DFT results

Crystal	Symmetry	System	Functional	Remark	Result
BAs	F-43m	Be_i at the 90° As-core Shockley partial, Burgers vector 1/6⟨112⟩, line along ⟨110⟩, glide plane (111), core structure: glide set, with the double-period reconstruction, one defect per 13.5 Å of line	HSE06 on r²SCAN geometries	not checked against measurements	lowest-formation-energy charge state in the dislocation core, E_F − E_V = 46% of E_g -2 e; most stable charge state in the bulk with the Fermi level 46% of the way up the gap 2 e; bulk defect level (+2/+1) above E_v 1.26 eV; bulk defect level (+1/0) above E_v 1.63 eV
gas-phase reaction Ru(Me-amd)3 → Ru(Me-amd)2 + Me-amd	-	Me-amd: N,N'-dimethylacetamidinato	a collision-limit estimate on r²SCAN-D4//PBE0-D3(BJ)	not checked against measurements	log10 of an upper bound on the high-pressure rate constant in s⁻¹ at 200 °C -8.9; log10 of an upper bound on the high-pressure rate constant in s⁻¹ at 300 °C -3.6; log10 of an upper bound on the high-pressure rate constant in s⁻¹ at 400 °C 0.2
amorphous In-Ga-Zn oxide (In:Ga:Zn = 4:2:3)	-	O vacancy holding one H (charge 0; as H on metal; the missing O was bonded to 2 In and 1 Zn; nearest metals Zn at 1.9 Å, In at 1.9 Å, In at 2.9 Å, In at 2.9 Å and Ga at 3.2 Å)	HSE06 on r²SCAN geometries	not checked against measurements; a learned potential made the glass; this form is never the stable one in HSE06	RMS field spread σ_B of the whole In, Ga and H EPR hyperfine pattern about its center of gravity 308.9 mT; rms EPR linewidth ΔB_rms (whole pattern, In, Ga and H hyperfine structure, top-contributing nucleus left out) 11.5 mT; unpaired-spin participation ratio relative to the cell size (about 170 atoms) 0.043
Os	P63/mmc	freestanding 0.69-nm-thick (11-20)-oriented thin film, conduction along [0001] at 300 K, 5 atomic planes thick	RPBE on rescaled r²SCAN geometries	not checked against measurements	conductivity ratio σ/σ_bulk assuming equal, constant relaxation times 0.431
a free-standing (111) film of 2 cation layers cut from polar orthorhombic (Pca21) HfO2	-	polar axis c, with 4 × (O replaced by 2 F) on each face per 45 Å² cell	r²SCAN+rVV10	not checked against measurements; includes the effect of the field from its faces' net charge; it may have no barrier to the lower form; only metastable	excess stress per surface in the direction of the 7.11 Å cell edge (positive values tensile) -2.51 N/m; excess stress per surface transverse to the 7.11 Å cell edge (positive values tensile) -1.20 N/m; absolute excess shear stress per surface along the 7.11 Å lattice vector 0.39 N/m
HfS2:Re (space group P-3m1) with Re substituting 11.1% of Hf, [Re_Hf] = 1.7×10²¹ cm⁻³	-	bulk layered structure, periodically repeated neutral impurities, r2SCAN+rVV10 lattice of the pure host, spin-orbit coupling not included	HSE06 on r²SCAN+rVV10 geometries	not checked against measurements	percentage contribution of rhenium to the conduction band minimum (CBM) 20 %; conduction band edge spin splitting (minority minus majority) -0.415 eV
h-BN	P63/mmc	Al on B's site next to a vacancy of N, at the measured lattice, charge 0, spin 1/2, about C2 symmetry, nucleus: B with 2 N at 1.43 Å, with the most spin, mean of 2 alike	HSE06	in a test radical the isotropic part was over 25% off the all-electron value	A(¹¹B) principal value (smallest in magnitude) 229 MHz; intermediate-magnitude principal value of the ¹¹B hyperfine tensor 231 MHz; largest-magnitude principal value of the ¹¹B hyperfine tensor 293 MHz; core-polarization contribution to the ¹¹B isotropic hyperfine coupling constant -20.2 MHz
Si-N bond breaking by acid hydrolysis (H3O⁺ in water, Si3N4 cluster model Si(OH)3-NHSiH3)	-	no further explicit waters, etchant at 1 mol/L, associative path	LC-ωPBE-D3(BJ)/SMD//B3LYP-D4	this method missed its lab check; the change with temperature is unreliable; with so few waters the barrier may be far off; ωB97M-V's Si-N barriers are far below those from measured etch rates	log10 of the per-bond transition state theory rate in s⁻¹ at 80 °C in 1 M etchant 4.0; log10 of the per-bond transition state theory rate in s⁻¹ at 160 °C in 1 M etchant 5.7
amorphous indium-gallium oxide (1:5 In:Ga)	-	O atom (bonded to 1 In and 2 Ga; 3.75 Å from the defect) at interstitial H (charge +1; as a hydroxyl; nearest metals Ga at 2.3 Å, Ga at 2.5 Å, Ga at 2.5 Å, Ga at 2.7 Å and Ga at 3.2 Å)	HSE06 on r²SCAN geometries	such values missed their lab check; a learned potential made the glass	¹⁷O QCC (C_Q) 5.73 MHz
formation of RuH3(SiHCl2)(PF3)3 from RuH2(PF3)3 and SiH2Cl2 by gas-phase oxidative addition	-	-	collision theory for hard spheres 5 Å across	not checked against measurements; no saddle was found, and the real rate may be far lower; one step's saddle wasn't found in DFT; may be far slower at low pressure	log10 of an upper limit on the rate constant (cm³ molecule⁻¹ s⁻¹) at 100 °C in the high-pressure limit -9.6; log10 of an upper limit on the rate constant (cm³ molecule⁻¹ s⁻¹) at 200 °C in the high-pressure limit -9.6; log10 of an upper limit on the rate constant (cm³ molecule⁻¹ s⁻¹) at 300 °C in the high-pressure limit -9.5; log10 of an upper limit on the rate constant (cm³ molecule⁻¹ s⁻¹) at 400 °C in the high-pressure limit -9.5
ALD surface step H2O* + Cl* → HCl* + OH* on Rh(211) with 5.6 nm⁻² of preadsorbed Cl	-	simulation cell of 1.07 nm² in the surface plane	RPBE//rev-vdW-DF2	not checked against measurements	reaction energy with each species adsorbed separately 0.87 eV
added hydrogen atom in amorphous Ti42C17N41	-	in one cell, at the most stable site, with nearby atoms C 1.10, N 2.11, N 2.48 Å away	r²SCAN	a learned potential made the glass	QTAIM charge on H 0.01 e; est. partial vol. of H -0.4 Å3; displacement of the most displaced host atom (C) 0.26 Å
a-Si:H with 10 at.% H (H12Si108 model)	-	one Xe atom, at rest in the lowest-energy site of one cell, centered 2.55 Å from the nearest atom of the pristine glass, shortest contact Xe–H 2.72 Å	r²SCAN+rVV10	a learned potential made the glass	highest harmonic eigenfrequency of the guest with the glass immobilised 80 cm^-1; 2nd highest harmonic eigenfrequency of the guest with the glass immobilised 60 cm^-1; 3rd highest guest harmonic frequency in the frozen-host approximation 40 cm^-1
amorphous Ga2O3	-	Ga atom (with a share of the trapped electrons; neighbours O at 1.87, 1.94 and 1.98 Å; nearest metal Ga at 2.43 Å; 1.41 Å from the defect) at an O vacancy (charge 0; the missing O was bonded to 3 Ga; nearest metals Ga at 1.4 Å, Ga at 1.6 Å, Ga at 2.3 Å, Ga at 3.1 Å and Ga at 3.6 Å)	r²SCAN	not checked against measurements; a learned potential made the glass; with the core hole its sign may differ	initial-state Ga 1s binding energy relative to the average for gallium in the defect-free film 0.40 eV; Ga 1s binding energy shift in the initial-state approximation, relative to the same atom without the defect 0.29 eV
wurtzite GaN	-	vacancy–magnesium defect pair (V_N–Mg_Ga), net magnetization 0 μB (q = +2), 1 μB (q = +1)	r²SCAN	one charge is never the lowest (negative U); such values missed their lab check	relaxation energy in charge state +2, from the equilibrium geometry of charge state +1 0.74 eV; dimensionless Huang–Rhys coupling constant S for the defect relaxing in charge state +2 from its charge +1 geometry 32; effective mode energy in charge state +2, one-dimensional +2/+1 configuration coordinate 20 meV; relaxation energy in charge state +1, from the equilibrium geometry of charge state +2 0.91 eV; dimensionless Huang–Rhys coupling constant S for the defect relaxing in charge state +1 from its charge +2 geometry 36; effective mode energy in charge state +1, one-dimensional +2/+1 configuration coordinate 22 meV
the reaction SiF3I* → SiF2I* + F* on Ni/Si-terminated NiSi(010) (axes b < a < c)	-	-	rev-vdW-DF2	this method missed its lab check; the path may rise further; only an estimate, as no saddle converged	activation energy from the adsorbed reactant 0.28 eV; energy of the activated complex relative to the reactant in the gas phase -0.12 eV
gas-phase dissociative electron attachment e⁻ + Rh(iPr-amd)(C2H4) → Rh(C2H4)⁻ + iPr-amd	-	iPr-amd: N,N'-diisopropylacetamidinato	ωB97M-V//ωB97X-D3(BJ)	not checked against measurements; spin-contaminated	0 K thermochemical threshold energy 2.84 eV
a parallel bilayer of CdI2-type ZnBr2 on SnS2 midway between AbC AbC and AbC BcA stacking	-	sites lettered from the bottom, anions in capitals, strained to a common lattice	rev-vdW-DF2	not checked against measurements; sensitive to the choice of valence shells	E_rel (reference: AbC AbC stacking) 16.10 meV per unit cell; d_int (distance between the layers' facing atomic planes) 3.257 Å
amorphous gallium-zinc oxide (1:5 Ga:Zn)	-	O atom (neighbours Ga at 1.85 Å (which has 4 O), Zn at 1.97 Å (4 O), Zn at 2.01 Å (4 O), Zn at 2.03 Å (3 O); 3.35 Å from the defect) at an O vacancy (charge 0; the missing O was bonded to 4 Zn; nearest metals Zn at 1.5 Å, Zn at 1.7 Å, Zn at 2.4 Å, Zn at 2.9 Å and Zn at 3.0 Å)	r²SCAN	not checked against measurements; a learned potential made the glass; includes a lasting rearrangement of the glass; with the core hole its sign may differ	initial-state O 1s binding energy relative to the average for oxygen in the defect-free film 0.22 eV; O 1s binding energy shift in the initial-state approximation, relative to the same atom without the defect -0.29 eV
WO3	P21/c	iridium at the tungsten position	r²SCAN	the spin is unsure	unpaired-electron count n_unp at a net charge of +3 0.0; unpaired-electron count n_unp at a net charge of +2 1; unpaired-electron count n_unp at a net charge of +1 2; unpaired-electron count n_unp at a net charge of 0 3; unpaired-electron count n_unp at a net charge of -1 2; unpaired-electron count n_unp at a net charge of -3 0.0
SiH3SiHSiH3 on N(CH3)2-covered, Si-terminated TaSi2(10-12) (N(CH3)2 coverage 3.9 nm⁻²)	-	simulation cell of 1.53 nm² in the surface plane	optB88-vdW//rev-vdW-DF2	the same calculation in rev-vdW-DF2 missed its lab check on clean surfaces; the layer rearranges into a higher form than its reference, and a lower one may exist; an adsorbed state may be short-lived	formation energy (reference species: SiH4(g), H2(g)) -0.24 eV
trimethylsilylated α-cristobalite SiO2(101) (2.4 OSiMe3/nm², 2.4 OH/nm²)	-	N atom (in a molecule with no bond to the surface; bonded to 2 N; accepting an H bond from O) of intact adsorbed benzotriazole, at a coverage of 0.61/nm²	HSE06 ΔSCF on r²SCAN+rVV10 geometries	its lab check passed, but had no case like this; one of several forms of this termination	N 1s BE (vs. E_vac of the adsorbate-free surface, one-point calibration to experiment) 405.70 eV
amorphous Ga-Zn oxide (Ga:Zn = 5:1)	-	O atom (neighbours Ga at 1.86 Å (which has 4 O), Ga at 1.89 Å (4 O), Ga at 1.93 Å (5 O); 2.45 Å from the defect) at interstitial H (charge -1; as H on metal; nearest metals Ga at 1.7 Å, Ga at 1.8 Å, Ga at 2.8 Å, Ga at 3.0 Å and Ga at 3.6 Å)	r²SCAN	not checked against measurements; a learned potential made the glass; usually not the lowest form at this charge; includes a lasting rearrangement of the glass; without the cell's charged background, about 0.2 eV higher per unit of positive charge; with the core hole its sign may differ	initial-state O 1s binding energy relative to the average for oxygen in the defect-free film -0.35 eV; O 1s binding energy shift in the initial-state approximation, relative to the same atom without the defect -0.62 eV
CCF3* on Ir(100)	-	-	rev-vdW-DF2	this method missed its lab check	formation energy w.r.t. CH4(g) + HF(g) + H2(g) 2.59 eV